Q: What does r2SCAN on r2SCAN+rVV10 geometries give for a surface Al atom (bonded to 3 O, and to C of the adsorbate; 0.2 Å below the adsorbate-free surface's top heavy atom) beside reacted AlMe2Cl (split into C2H6Al (on Al and O) and Cl (on Al)) on clean surface of Al2O3 in the amorphous phase (adsorption density 0.90 nm⁻²) (remark: one small patch, and a learned potential made the glass; other products may be lower)?
A: The Bader atomic charge q(Al) in the electronic ground state is 2.46 e and the Bader charge of Al with the core hole (hole charge included) is 2.83 e.

Q: What does r2SCAN on r2SCAN+rVV10 geometries give for a surface Al atom (bonded to 3 N, and to C of the adsorbate; 0.2 Å above the adsorbate-free surface's top heavy atom) beside reacted AlMe2Cl (split into CH3AlCl (on Al and N) and CH3 (on Al)) on clean AlN(10-10) slab (adsorption density 1.08 nm⁻²) (remark: other products may be lower)?
A: The Bader atomic charge q(Al) in the electronic ground state is 2.36 e and the Bader charge of Al with the core hole (hole charge included) is 2.53 e.